Calculated properties

PBE predicts that TbRu₂Si₂ (I4/mmm, #139) has a shear modulus of elasticity of 79.9 GPa and an E of 204 GPa.
PBE predicts that La$_3$NbSb$_5$ (No. 193) has a volume of 28 Å3/atom.
r²SCAN+U predicts that KBaMo$_2$O$_6$ (No. 216) has a volume of 13 Å3/atom.
r²SCAN+D4 gives Ac$_2$SeS$_2$ (No. 62) a crystallographic density D$_x$ of 6.98 g cm⁻³ and an E$_{hull}$ (compound itself excluded from the hull) of -10 meV atom⁻¹.
In experiments on CuS2 (pyrite type, Pa-3), the density is 4.24 g/cm³. r2SCAN gives CuS2 (P42/mnm) a crystallographic density D$_x$ of 3.46 g cm⁻³, an E$_{hull}$ (compound itself excluded from the hull) of 77 meV atom⁻¹ and an atomization energy per atom of 3.38 eV/atom.
r2SCAN gives GdWB$_3$ (No. 11) a largest local moment of 7.03 Bohr magnetons, a μ_0M_s of 0.00 T, an absolute spin polarisation at the Fermi level of 0.0 % and an energy of the lowest non-ferromagnetic order relative to the ferromagnetic state of -10 meV per magnetic atom.
r²SCAN+U gives potassium cuprate(III) (No. 63) an E$_f$ of -1.2 eV/atom.
Experimentally, CsHF2 (I4/mcm) has a density of 3.86 g/cm³. r2SCAN gives tetragonal cesium bifluoride a crystallographic density D$_x$ of 3.90 g cm⁻³, an E$_{hull}$ (compound itself excluded from the hull) of -46 meV atom⁻¹ and an atomization energy per atom of 3.61 eV/atom.